Simulation summary

A (101)-oriented film of AlTh2 (about 11 Å thick, with Sc for the outermost Th) was studied in r2SCAN+SOC, where its vacuum work function equals 3.43 eV.
Within PBEsol, a sheet of Hf2Zr2Te5Se3 is found to have a vacuum work function of 4.97 eV.
Within PBE, the (11-20) face of hexagonal MoZrN2 (No. 187) (7.5 Å film) is found to have a vacuum work function of 3.70 eV.
The (001) face of monoclinic NiPt3Fe2 (No. 10) (13.2 Å film) was studied in PBE, where its vacuum work function equals 5.11 eV.
The (100) face of orthorhombic TiNb (No. 65) (9.7 Å film) was studied in rev-vdW-DF2, where its vacuum work function equals 3.74 eV.
Within PBEsol, the (110) face of CsCl-type RhSc (6.8 Å film) (remark: doubtful) is found to have a vacuum work function of 4.11 eV.
S(Br) in a sheet of CuCa2O2Br2 (1 in 8) was studied in r2SCAN+SOC (remark: doubtful), where its vacuum work function equals 5.76 eV.
The (10-10) face of trigonal BiIn2Te3 (No. 164) (11.5 Å film) was studied in PBE, where its vacuum work function equals 3.92 eV.
A (001) film of MoPt2 (about 12 Å thick, with Ag for the outermost Pt) was studied in PBE, where its vacuum work function equals 4.29 eV.
Within PBE, a (0001) film of AuAg3 (about 7 Å thick) is found to have a vacuum work function of 4.63 eV.
The (010) face of orthorhombic CoReP (No. 62) (5.6 Å film) was studied in PW91, where its vacuum work function equals 5.13 eV.
Within WC+SOC, a free-standing 2D crystal of monoclinic Sn2TiZrSe8 (No. 10) (2 layers) is found to have a vacuum work function of 5.73 eV.
A free-standing 2D crystal of PbSi3C3Sn was studied in PW91 (remark: doubtful), where its vacuum work function equals 4.64 eV.
Within PBEsol, the (100) surface of Mn2Al5 (P4/mbm) (4.4 Å film) is found to have a vacuum work function of 4.19 eV.
The (101) face of tetragonal Mn2CsP2 (No. 139) (3.7 Å film) was studied in PBE, where its vacuum work function equals 3.83 eV.
As measured, Pt2Si (I4/mmm) has a work function of 5.6 eV (approximate mid-value of reported values). Within PBEsol, the (101) face of tetragonal Pt2Si (No. 139) (9.9 Å film) is found to have a vacuum work function of 5.06 eV.